Simulation summary

| Crystal | Space group | Functional | Shear modulus μ [GPa] | Young's modulus (Y) [GPa] |
|---|---|---|---|---|
| GdTaRu2 | Fm-3m | r2SCAN | 65 | 175 |